freestanding HfO2 membrane with (101) faces and 5 cation layers, derived from the polar oIII polymorph (Pca2_1), polar axis along c, clean surfaces / one-shot HSE06 on r²SCAN+rVV10 orbitals and geometries (remark: this method missed its lab check; it may have no barrier to the lower form; only metastable; the k-mesh can miss a band edge) / E_vac − E_VBM(bulk) at the positive polar surface: 6.94 eV / ionisation potential from the bulk valence band maximum at the negatively polarised face: 8.14 eV
antipolar Pbca ZrO2 (100) slab in vacuum (6 cation layers), Miller indices referred to a 10.1 × 5.3 × 5.1 Å cell, under +1.5% biaxial strain, clean surfaces / r²SCAN+rVV10 (remark: not checked against measurements; the k-mesh can miss a band edge) / average ionization potential of the two surfaces: 7.40 eV / electron affinity averaged over both surfaces: 3.47 eV / computed energy band gap (counting any surface states): 3.93 eV